Computed values

[HSE06 on r2SCAN geometries] amorphous-phase Ga2O3, Ga atom (bonded to 4 O; 3.31 Å from the defect) at interstitial H (charge +1; as a hydroxyl; nearest metals Ga at 2.3 Å, Ga at 2.3 Å, Ga at 2.5 Å, Ga at 2.5 Å and Ga at 3.1 Å) (remark: such values missed their lab check; a learned potential made the glass): quadrupole coupling C_Q of ⁷¹Ga = 15.1 MHz